Calculated properties

Calculations on HfIrPd2 (P4/mmm) with r²SCAN yield a formation energy per atom of -0.79 eV per atom.
With r²SCAN, we obtain for Cs2TaSbO6 (Imma) a formation energy per atom of -2.19 eV per atom.